Computed values

Formula	Case	Method	Remark	Result
gas-phase conversion of Ti(CH₃)Cl₃ to Ti(SiH₃)(CH₃)Cl₂ via silylation by Si₂H₆ with release of SiH₃Cl	-	ωB97X-D3(BJ)	-	singlet TS entropy relative to isolated reactants (T = 298 K, p = 1 bar) -176.7 J/(mol K); zero-point energy correction to the activation enthalpy from separated reactants (singlet pathway) 9.7 kJ/mol
gas-phase conversion of AlCl₃ to Al(SiCl₃)Cl₂ via silylation by SiHCl₃ with release of HCl	-	ωB97X-D3(BJ)	-	singlet TS entropy relative to isolated reactants (T = 298 K, p = 1 bar) -154.2 J/(mol K); zero-point energy correction to the activation enthalpy from separated reactants (singlet pathway) -7.2 kJ/mol
the gas-phase ligand exchange SiH2I2 + AlCl3 → SiHClI2 + AlHCl2	-	ωB97X-D3(BJ)	-	singlet TS entropy relative to isolated reactants (T = 298 K, p = 1 bar) -177.7 J/(mol K); zero-point energy correction to the activation enthalpy from separated reactants (singlet pathway) 2.6 kJ/mol
protolytic ligand substitution of TiF₄(g) with (CH₃)₃CNH₂(g) that produces Ti((CH₃)₃CNH)F₃(g) and releases HF(g)	-	ωB97X-D3(BJ)	-	singlet TS entropy relative to isolated reactants (T = 298 K, p = 1 bar) -161.7 J/(mol K); zero-point energy correction to the activation enthalpy from separated reactants (singlet pathway) -2.2 kJ/mol
the gas-phase oxidative addition Ru(C6H6) + NH3 → RuH(C6H6)(NH2)	-	ωB97X-D3(BJ) (ωB97X-V for some structures)	-	standard entropy of activation at 298 K (p° = 1 bar) on the triplet surface with respect to infinitely separated reactants -124.0 J/(mol K); ZPE correction to ΔH‡ (triplet surface, relative to separated reactants) -5.9 kJ/mol
the gas-phase reaction Hf(MeCp)2(CH3)2 + B(OH)(OSiH3)2 → Hf(OB(OSiH3)2)(MeCp)2(CH3) + CH4	second reactant: a molecular model of boron's hydroxyl; surface modeled: silica	ωB97X-D3(BJ)	-	singlet TS entropy relative to isolated reactants (T = 298 K, p = 1 bar) -220.1 J/(mol K); zero-point energy correction to the activation enthalpy from separated reactants (singlet pathway) 2.4 kJ/mol
gas-phase ligand exchange between SiHCl₃ and Zn(C₂H₅)₂ to form SiHCl₂CH₂CH₃ and Zn(C₂H₅)Cl	-	ωB97X-D3(BJ)	-	singlet TS entropy relative to isolated reactants (T = 298 K, p = 1 bar) -185.8 J/(mol K); zero-point energy correction to the activation enthalpy from separated reactants (singlet pathway) 3.3 kJ/mol
the gas-phase reaction MoCl5 + HOSiH2OSiH2OH → Mo(OSiH2OSiH2OH)Cl4 + HCl	second reactant: a molecular model of a pair of neighbouring silanols; surface modeled: silica	ωB97X-D3(BJ)	-	ΔS‡ (298 K, 1 bar, doublet path, vs. separated reactants) -205.0 J/(mol K); zero-point energy of the doublet transition state relative to the separated reactants -8.8 kJ/mol
gas-phase conversion of Ga(C₂H₅)₃ to Ga(C₂H₅)₂(SiH₃) via silylation by Si₂H₆ with release of SiH₃CH₂CH₃	-	ωB97X-D3(BJ)	-	singlet TS entropy relative to isolated reactants (T = 298 K, p = 1 bar) -191.1 J/(mol K); zero-point energy correction to the activation enthalpy from separated reactants (singlet pathway) 13.4 kJ/mol
protonolysis reaction InCl₃(g) + HI(g) → InCl₂I(g) + HCl(g)	-	ωB97X-D3(BJ)	-	singlet TS entropy relative to isolated reactants (T = 298 K, p = 1 bar) -138.9 J/(mol K); zero-point energy correction to the activation enthalpy from separated reactants (singlet pathway) -1.7 kJ/mol
gas-phase protolysis RuCp2 + N2H4 → Ru(NH2NH)Cp + CpH	-	ωB97X-D3(BJ)	-	singlet TS entropy relative to isolated reactants (T = 298 K, p = 1 bar) -157.9 J/(mol K); zero-point energy correction to the activation enthalpy from separated reactants (singlet pathway) -9.6 kJ/mol
gas-phase reaction HfI4 + SiH3NHSiH3 → Hf(N(SiH3)2)I3 + HI	second reactant: a molecular model of an imide bridge; surface modeled: silicon nitride	ωB97X-D3(BJ)	another of the model's groups binds in the highest saddle, which may lie too low	singlet TS entropy relative to isolated reactants (T = 298 K, p = 1 bar) -181.6 J/(mol K); zero-point energy correction to the activation enthalpy from separated reactants (singlet pathway) -9.6 kJ/mol
gas-phase conversion of WF₆ to W(SiHCl₂)F₅ via silylation by SiH₂Cl₂ with release of HF	-	ωB97X-D3(BJ)	-	singlet TS entropy relative to isolated reactants (T = 298 K, p = 1 bar) -153.7 J/(mol K); zero-point energy correction to the activation enthalpy from separated reactants (singlet pathway) -2.3 kJ/mol
gas-phase reaction between SiCl(CH₃)₃ and SiCl₂ yielding the insertion product CH₃Si(CH₃)₂SiCl₃	-	ωB97X-D3(BJ)	-	singlet TS entropy relative to isolated reactants (T = 298 K, p = 1 bar) -175.6 J/(mol K); zero-point energy correction to the activation enthalpy from separated reactants (singlet pathway) 3.7 kJ/mol
gas-phase reaction Hf(CH3O)3Cp + B(OH)(OSiH3)2 → Hf(OB(OSiH3)2)(CH3O)2Cp + CH3OH	second reactant: a molecular model of boron's hydroxyl; surface modeled: silica	ωB97X-D3(BJ)	-	singlet TS entropy relative to isolated reactants (T = 298 K, p = 1 bar) -232.1 J/(mol K); zero-point energy correction to the activation enthalpy from separated reactants (singlet pathway) -2.4 kJ/mol
gas-phase abstraction Ru(PhEt)(chd) + CH3 → Ru(cyclo[C(CH2CH2)CHCHCHCHCH])(chd) + CH4	PhEt: ethylbenzene, chd: 1,3-cyclohexadiene	ωB97X-D3(BJ)	-	ΔS‡ (298 K, 1 bar, doublet path, vs. separated reactants) -134.1 J/(mol K); zero-point energy of the doublet transition state relative to the separated reactants -3.9 kJ/mol
gas-phase reaction MoCl5 + cyclo[OSiH2OSiH2OSiH2] → Mo(OSiH2OSiH2OSiH2Cl)Cl4	second reactant: a molecular model of a siloxane ring of three Si; surface modeled: silica	ωB97X-D3(BJ)	-	ΔS‡ (298 K, 1 bar, doublet path, vs. separated reactants) -193.0 J/(mol K); zero-point energy of the doublet transition state relative to the separated reactants 3.5 kJ/mol
gas-phase ligand exchange between WF₆ and Zn(C₂H₅)₂ to form W(C₂H₅)F₅ and Zn(C₂H₅)F	-	ωB97X-D3(BJ)	-	singlet TS entropy relative to isolated reactants (T = 298 K, p = 1 bar) -169.3 J/(mol K); zero-point energy correction to the activation enthalpy from separated reactants (singlet pathway) 4.4 kJ/mol
gas-phase reaction Al(CH3CH(CH3)O)(CH3)2 + cyclo[OSiH2OSiH2] → Al(OSiH2OSiH2CH3)(CH3CH(CH3)O)(CH3)	second reactant: a molecular model of a siloxane ring of two Si; surface modeled: silica	ωB97X-D3(BJ)	-	singlet TS entropy relative to isolated reactants (T = 298 K, p = 1 bar) -208.3 J/(mol K); zero-point energy correction to the activation enthalpy from separated reactants (singlet pathway) 9.4 kJ/mol
gas-phase ligand exchange between InCl₃ and SiH₂Cl₂ to form InHCl₂ and SiHCl₃	-	ωB97X-D3(BJ)	-	singlet TS entropy relative to isolated reactants (T = 298 K, p = 1 bar) -164.2 J/(mol K); zero-point energy correction to the activation enthalpy from separated reactants (singlet pathway) 3.0 kJ/mol
gas-phase protolysis Mo(CH2CHCH2)Cp(CO)2 + N2H4 → Mo(CH2CHCH2)(NH2NH)(CO)2 + CpH	-	ωB97X-D3(BJ)	-	singlet TS entropy relative to isolated reactants (T = 298 K, p = 1 bar) -175.1 J/(mol K); zero-point energy correction to the activation enthalpy from separated reactants (singlet pathway) -9.5 kJ/mol
gas-phase addition reaction of OsO₄ with HCl giving OsO₃(OH)Cl	-	ωB97X-D3(BJ)	-	singlet TS entropy relative to isolated reactants (T = 298 K, p = 1 bar) -129.2 J/(mol K); zero-point energy correction to the activation enthalpy from separated reactants (singlet pathway) 1.0 kJ/mol
protonolysis reaction Ga(CH₃)₃(g) + H₂O₂(g) → Ga(CH₃)₂(OOH)(g) + CH₄(g)	-	ωB97X-D3(BJ)	-	singlet TS entropy relative to isolated reactants (T = 298 K, p = 1 bar) -157.2 J/(mol K); zero-point energy correction to the activation enthalpy from separated reactants (singlet pathway) -3.3 kJ/mol
gas-phase silylation Mo((CH3)3CN)2(N(CH3)2)2 + Si2H6 → Mo((CH3)3CN)2(N(CH3)2)(SiH3) + SiH3N(CH3)2	-	ωB97X-D3(BJ)	-	singlet TS entropy relative to isolated reactants (T = 298 K, p = 1 bar) -234.8 J/(mol K); zero-point energy correction to the activation enthalpy from separated reactants (singlet pathway) 15.9 kJ/mol
gas-phase addition reaction of MoOCl₄ with HI giving Mo(OH)Cl₄I	-	ωB97X-D3(BJ)	-	singlet TS entropy relative to isolated reactants (T = 298 K, p = 1 bar) -143.8 J/(mol K); zero-point energy correction to the activation enthalpy from separated reactants (singlet pathway) -0.9 kJ/mol
the gas-phase protolysis MoO2Br2 + H2O2 → MoO2(OOH)Br + HBr	-	ωB97X-D3(BJ)	-	singlet TS entropy relative to isolated reactants (T = 298 K, p = 1 bar) -172.8 J/(mol K); zero-point energy correction to the activation enthalpy from separated reactants (singlet pathway) -7.5 kJ/mol
gas-phase reaction Mo(MeCp)(CO)(NO) + HOSiH2OSiH2OH → MoH(OSiH2OSiH2OH)(MeCp)(CO)(NO)	second reactant: a molecular model of a pair of neighbouring silanols; surface modeled: silica	ωB97X-D3(BJ)	-	singlet TS entropy relative to isolated reactants (T = 298 K, p = 1 bar) -213.9 J/(mol K); zero-point energy correction to the activation enthalpy from separated reactants (singlet pathway) -5.5 kJ/mol
gas-phase reaction HfCpCl3 + cyclo[NHSiH2NHSiH2] → Hf(cyclo[NSiH2NHSiH2])Cl3 + CpH	second reactant: a molecular model of a silazane ring of two Si; surface modeled: silicon nitride	ωB97X-D3(BJ)	a structure keeps a stray imaginary mode	singlet TS entropy relative to isolated reactants (T = 298 K, p = 1 bar) -187.5 J/(mol K); zero-point energy correction to the activation enthalpy from separated reactants (singlet pathway) -10.1 kJ/mol
the gas-phase protolysis Cu(acac)2 + HCl → Cu(acac)Cl + Hacac	Hacac: acetylacetone (enol), acac: acetylacetonate	ωB97X-D3(BJ)	-	ΔS‡ (298 K, 1 bar, doublet path, vs. separated reactants) -133.4 J/(mol K); zero-point energy of the doublet transition state relative to the separated reactants 11.1 kJ/mol
gas-phase reaction MoOF4 + B(OH)(OSiH3)2 → Mo(OB(OSiH3)2)(OH)F4	second reactant: a molecular model of boron's hydroxyl; surface modeled: silica	ωB97X-D3(BJ) (ωB97X-V for some structures)	-	singlet TS entropy relative to isolated reactants (T = 298 K, p = 1 bar) -179.3 J/(mol K); zero-point energy correction to the activation enthalpy from separated reactants (singlet pathway) -7.2 kJ/mol
gas-phase ligand exchange Mo(CH2CHCH2)Cp(CO)2 + SiH2Cl2 → MoCpCl(CO)2 + SiH2ClCH2CHCH2	-	ωB97X-D3(BJ)	-	singlet TS entropy relative to isolated reactants (T = 298 K, p = 1 bar) -183.4 J/(mol K); zero-point energy correction to the activation enthalpy from separated reactants (singlet pathway) 3.2 kJ/mol
gas-phase reaction CH3CH2OH + SiH(NH2)3 → H2 + Si(NH2)3(OCH2CH3)	second reactant: a molecular model of a hydride on nitride; surface modeled: silicon nitride	ωB97X-D3(BJ)	-	singlet TS entropy relative to isolated reactants (T = 298 K, p = 1 bar) -180.2 J/(mol K); zero-point energy correction to the activation enthalpy from separated reactants (singlet pathway) -3.1 kJ/mol